formula & symmetry & system & theory & remark & indium-115 isotropic HFC constant [MHz] & axial component of the ¹¹⁵In hyperfine tensor, (A∥ − a$_{iso}$)/2 [MHz] \\
\hline
bixbyite In$_2$O$_3$ & #206 & hafnium replacing indium neighboring a vacant indium site, charge -1, spin 1/2, on the In site with 6 O at a mean 2.18 Å and the In site with 6 O at a mean 2.19 Å, about C1 symmetry, nucleus: In with 6 O at 2.14 to 2.20 Å, 4.5 Å from the atom with the most spin & HSE06 & this charge is never the stable one; the isotropic part lacks core polarization & -21.6 & 1.11 \\
baddeleyite-type HfO$_2$ & - & indium replacing hafnium neighboring tantalum replacing hafnium, charge +1, spin 1/2, about C1 symmetry, nucleus: In with 7 O at 2.11 to 2.37 Å, part of the defect, 2.2 Å from the atom with the most spin & DD-PBE0 on HSE06 geometries & the isotropic part lacks core polarization & -66.9 & -1.63 \\
zinc-blende InP & F-43m & P on In's site next to P on In's site, charge -1, spin 1/2, about C1 symmetry, nucleus: In with 4 P at 2.56 to 2.57 Å, 4.45 Å from the atom with the most spin & HSE06 & this charge is never the stable one; the isotropic part lacks core polarization & 108 & 8.96 \\
indium gallium zinc oxide InGaZnO$_4$ & #10 & vanadium replacing gallium, Ga and Zn ordered in rows, charge 0, spin 1, about Cs symmetry, nucleus: In with 6 O at 2.16 to 2.23 Å, 3.64 Å from the atom with the most spin & PBEsol on HSE06 geometries & the isotropic part lacks core polarization & 45.5 & 0.89 \\
rutile SnO$_2$ & #136 & indium replacing tin neighboring niobium replacing tin, charge +1, spin 1/2, about Cs symmetry, nucleus: In with 6 O at 2.09 to 2.28 Å, part of the defect, 2.28 Å from the atom with the most spin & DD-PBE0 on HSE06 geometries & the isotropic part lacks core polarization & -46.1 & -1.86 \\